Calculated properties

Compound; Symmetry; System; Theory; Remark; Energy of the saddle point for c-axis diffusion above the unreconstructed defect configuration [eV]
Al3Zr4; P6/mmm, hexagonal; zirconium interstitial (Zr_i); r2SCAN; "this method missed its lab check on diffusion in compounds; its lowest form is Zr on Al's site plus Al interstitial; a lower path may exist"; 0.62